Calculated properties

When SnPbSi3Ge5 (Cm, monoclinic) is calculated with PBE, the formation energy is 0.12 eV/atom.